Simulation summary

Q: What does DFT-HSE06 give for the S-Ge pair (S_{N}–Ge_{Al}) in wurtzite AlN (most stable configuration of each charge state) (remark: the pair may not be bound; not checked against measurements)?
A: The lowest principal value of the elastic dipole tensor for q = +2, EF = E_VBM (positive = expansive) is 10.9 eV, the middle eigenvalue of the elastic dipole tensor, charge state +2, EF at the valence band maximum (positive for lattice expansion) is 11.1 eV and the highest principal component of the elastic dipole tensor, P_max (charge state +2, Fermi level at the valence band maximum, positive for expansion of the host) is 28.0 eV.

Task: estimate the DFT-r2SCAN result for the Zn-F pair (Zn_{Ga}–F_{N}) in wurtzite GaN (most stable configuration of each charge state) (remark: not checked against measurements).
Answer: lowest principal value of the elastic dipole tensor for q = +1, EF = E_VBM (positive = expansive) 5.6 eV, middle eigenvalue of the elastic dipole tensor, charge state +1, EF at the valence band maximum (positive for lattice expansion) 9.0 eV and highest principal component of the elastic dipole tensor, P_max (charge state +1, Fermi level at the valence band maximum, positive for expansion of the host) 9.0 eV

Task: estimate the DFT-HSE06 result for the Mg-B pair (Mg_{Si}–B_{Si}) in 4H-SiC (most stable configuration of each charge state) (remark: not checked against measurements).
Answer: lowest principal value of the elastic dipole tensor for q = -2, EF = E_VBM (positive = expansive) -2.2 eV, middle eigenvalue of the elastic dipole tensor, charge state -2, EF at the valence band maximum (positive for lattice expansion) 0.2 eV and highest principal component of the elastic dipole tensor, P_max (charge state -2, Fermi level at the valence band maximum, positive for expansion of the host) 8.1 eV

Task: estimate the DFT-HSE06 result for the La-C pair (La_{Hf}–C_{O}) in ordered Hf0.5Zr0.5O2 (Pc) (chemically ordered alloy, most stable configuration at every charge state) (remark: the pair may not be bound; not checked against measurements).
Answer: lowest principal value of the elastic dipole tensor for q = -3, EF = E_VBM (positive = expansive) 22.7 eV, middle eigenvalue of the elastic dipole tensor, charge state -3, EF at the valence band maximum (positive for lattice expansion) 35.8 eV and highest principal component of the elastic dipole tensor, P_max (charge state -3, Fermi level at the valence band maximum, positive for expansion of the host) 43.2 eV

Q: What does DD-r²SCAN give for the Ca-Ca pair (Ca_{Al}–Ca_{Al}) in α-Al2O3 (most stable configuration of each charge state) (remark: the supercell may bias an open shell's anisotropy; not checked against measurements)?
A: The lowest principal value of the elastic dipole tensor for q = -1, EF = E_VBM (positive = expansive) is 23.6 eV, the middle eigenvalue of the elastic dipole tensor, charge state -1, EF at the valence band maximum (positive for lattice expansion) is 46.1 eV and the highest principal component of the elastic dipole tensor, P_max (charge state -1, Fermi level at the valence band maximum, positive for expansion of the host) is 54.0 eV.

Q: What does DFT-r2SCAN give for the Ta-Ba pair (Ta_{Hf}–Ba_{Hf}) in m-HfO2 (most stable configuration of each charge state) (remark: the spin is unsure; the pair may not be bound; the supercell may bias an open shell's anisotropy; not checked against measurements)?
A: The lowest principal value of the elastic dipole tensor for q = -3, EF = E_VBM (positive = expansive) is 20.3 eV, the middle eigenvalue of the elastic dipole tensor, charge state -3, EF at the valence band maximum (positive for lattice expansion) is 26.2 eV and the highest principal component of the elastic dipole tensor, P_max (charge state -3, Fermi level at the valence band maximum, positive for expansion of the host) is 40.8 eV.